PBEsol predicts that B transport along the Σ9 (221)[11̄0] symmetric tilt GB in bcc Mo (remark: the same calculation in r2SCAN missed its lab check) has a segregation energy relative to the most stable site in bulk Mo (negative = favourable) of -2.90 eV.